crystal & symmetry & system & theory & remark & result \\
\hline
MgZn2SSe2 & Immm & - & HSE06 hybrid DFT & - & theoretical smallest direct gap 0.945 eV \\
Ca4GeTe5 & I4 & - & v2-sregTM & doubtful & mean electron mass 0.40 m_e \\
CuGe2P3 & Imm2 & - & HSE06 hybrid DFT & - & energy of formation -0.13 eV/atom \\
ordered Mg0.5Hg0.5PbTe2 & Pm & - & HSE06 hybrid DFT & - & theoretical band gap 0.99 eV \\
BaCu2GaGe & I-4m2 & - & LDA+SOC & - & density of states within about 0.2 eV of the Fermi level 0.566 states/eV per atom \\
Cu2ZrP2 & P-3m1 & - & HSE06 hybrid DFT & - & energy of formation -0.78 eV/atom \\
Ti2Ni2Pd & C2/m & - & SOGGA11 & - & density of states within about 0.4 eV of the Fermi level 0.936 states/eV per atom; highest zone-centre vibration of the computed cell 284.7 cm⁻¹ \\
Rb2AgRhH6 & P-3m1 & -4.5% isotropic strain within the (0001) plane & r2SCAN+D3(BJ)-ATM & - & static permittivity 7.4 \\
LiHg2BSe4 & I-4 & +3% (001) biaxial strain, out-of-plane dimension fixed & r2SCAN meta-GGA & - & theoretical smallest direct gap 0.873 eV \\
YHf2B6 & P6/mmm & - & PET-OMat-S (machine-learned potential) & - & lowest optical phonon at the zone centre (negative if imaginary) 159.4 cm⁻¹ \\
CuSiP2 & P-4m2 & - & revTPSS & - & volume 17.5 Å³/atom \\
C6Br4O6Ru2 & C2/m & under 0.5 GPa pressure & r2SCAN+D3(BJ) & - & lattice constant a 10.44 Å; lattice constant b 7.306 Å; lattice constant c 9.180 Å; density 3.427 g/cm³; mean distance to the nearest neighbour 1.538 Å; shortest distance from Ru to its first shell of neighbours 1.877 Å \\